DFT results

| compound | case | method | remark | outward kinetic energy left to the N once it has escaped (estimated after a recoil of 5.747 eV) [eV] | outward kinetic energy left to the N once it has escaped (estimated after a recoil of 7.591 eV) [eV] |
|---|---|---|---|---|---|
| initially adsorbate-free Cu(110) slab with N added at an areal density of 5.6 nm⁻² | recoil ejection of N from the surface, PKA: outermost N with 4 N–Cu bonds to the surface, direction: outward normal, cell: 0.72 nm², temperature: 0 K | r2SCAN molecular dynamics | not checked against measurements | 0.03 | 2.15 |